Computed values

Compound & Theory & Remark & Result \\
\hline
Cmcm InBr(111) deposited on I-42d CuGaS2(110) & r2SCAN+rVV10 with HSE06 band edges & - & valence offset (film less substrate) 0.476 eV; conduction offset (film less substrate) -0.402 eV \\
P63/mmc MoSe2(0001) deposited on Pm-3m CsCl(100), lattice match 3 & r2SCAN+rVV10 with HSE06 band edges & - & valence offset (film less substrate) -0.394 eV; conduction offset (film less substrate) -5.58 eV \\
P63/mmc YCuO2(10-10) contacted by P63/mmc Lu(10-10) & r2SCAN+rVV10 with HSE06 band edges & this method failed a lab check: a barrier's change between two metals on one substrate & electron barrier 1.61 eV; hole barrier 2.32 eV \\
Pm-3m ZrIr3(110) on I4/mmm Bi2O2Se(103) & r2SCAN+rVV10 & - & shortest distance across 2.05 Å; interface dipole -0.363 eV \\
P-4m2 CdZnTe2(100) [zincblende (110)]/I-42d CuGaS2(110) interface & r2SCAN+rVV10 & - & work of separation 0.393 J/m²; shortest distance across 2.56 Å; interface dipole -0.539 eV \\
P-62m TaN(10-10) on P41212 TeO2(110) & r2SCAN+rVV10 with HSE06 band edges & this method failed a lab check: a barrier's change between two metals on one substrate & electron barrier 1.50 eV; hole barrier 2.63 eV \\
Pnma GeSe(001)/Pnnm InS(100) interface, lattice match 2 & r2SCAN+rVV10 & - & work of separation 0.618 J/m²; shortest distance across 2.37 Å; interface dipole -1.67 eV \\
PtTeS on PdS2 & r2SCAN+rVV10 with HSE06 band edges & - & electron barrier from the lower sheet into the upper -1.06 eV \\
Im-3m Li(100)/P6322 CaTa4O11(11-22) interface & r2SCAN+rVV10 & - & shortest distance across 1.80 Å; interface dipole -0.918 eV \\
ZrO2(001) (tetragonal zirconia type)–AgMg(110) interface & r2SCAN+rVV10 & - & spacing 1.96 Å \\
I222 Ag2BaSnS4(010) on R-3m Ba2PCl(0001) & r2SCAN+rVV10 & - & work of separation 0.645 J/m²; shortest distance across 2.83 Å; interface dipole 0.345 eV \\
bixbyite-type Y2O3(110)–Cu(001) interface & r2SCAN+rVV10 & this method failed a lab check: a work of adhesion's change between two substrates & work of separation 1.23 J/m²; work of adhesion (at most twice the metal's surface energy) 1.23 J/m²; contact angle 113 degrees \\
P-421c Pd4Se(001)/Fm-3m Cu(100) interface, lattice match 2 & r2SCAN+rVV10 & - & work of separation 3.58 J/m²; shortest distance across 2.45 Å; contact potential 0.188 eV \\
Cmc21 Rb2Se3(010) deposited on Fm-3m SrO(100) & r2SCAN+rVV10 with HSE06 band edges & - & valence offset (film less substrate) 0.638 eV; conduction offset (film less substrate) -2.59 eV \\
monolayer ZrSe3/Cd(0001) & r2SCAN+rVV10 with HSE06 band edges & the sheet didn't stay whole; this method failed a lab check: a barrier's change between two contacts, against spectra & electron barrier 0.666 eV; hole barrier 0.558 eV \\
Fm-3m LiBr(100)/F-43m AlP(100) interface & r2SCAN+rVV10 & - & work of separation 0.685 J/m²; shortest distance across 2.55 Å; interface dipole -1.67 eV \\